- H interstitial in amorphous In-Ga-Zn-O (In:Ga:Zn = 1:1:4): r2SCAN meta-GGA (remark: a learned potential made the glass; not checked against measurements; leaves out levels buried in the valence band; some of its traps are shallow in r2SCAN, and may ionise in a larger cell) standard deviation over sites of the filled Kohn-Sham defect level (charge -1, as a hydroxyl beside two trapped electrons) 0.37 eV
- V_O in a-In-Ga-Zn-O (In:Ga:Zn = 3:2:1): HISS (remark: a learned potential made the glass; leaves out levels buried in the valence band; some of its traps are shallow in r2SCAN, and may ionise in a larger cell) site-to-site spread (SD) of the occupied defect Kohn-Sham eigenvalue, charge state 0 0.49 eV
- an O vacancy holding one H in amorphous In-Zn oxide (In:Zn = 1:2): r2SCAN meta-GGA (remark: a learned potential made the glass; not checked against measurements; leaves out levels buried in the valence band; some of its traps are shallow in r2SCAN, and may ionise in a larger cell) site-to-site spread (SD) of the occupied defect Kohn-Sham eigenvalue, charge state -1 0.28 eV
- oxygen vacancy (V_O) in amorphous indium gallium oxide with In:Ga = 3:1: r2SCAN meta-GGA (remark: a learned potential made the glass; probably too shallow; leaves out levels buried in the valence band; some of its traps are shallow in r2SCAN, and may ionise in a larger cell) site-to-site spread (SD) of the occupied defect Kohn-Sham eigenvalue, charge state 0 0.26 eV